First-principles data

We ran r2SCAN meta-GGA on ScRh2PdB (space group P4/mmm) (remark: metallic, and in good metals electrons carry most of the heat) and found that its bulk over shear modulus is 2.27, its longitudinal sound speed is 6.02 km/s, its transverse sound speed is 3.17 km/s, its mean sound speed is 3.55 km/s, its Debye temperature is 439 K and its minimum lattice thermal conductivity is 1.2 W/(m K).
When MoP4O12 (space group P-1) is calculated with r²SCAN+U, the bulk over shear modulus is 1.10, the longitudinal sound speed is 4.92 km/s, the transverse sound speed is 3.16 km/s, the mean sound speed is 3.47 km/s, the Debye temperature is 439 K and the minimum lattice thermal conductivity is 1.1 W/(m K).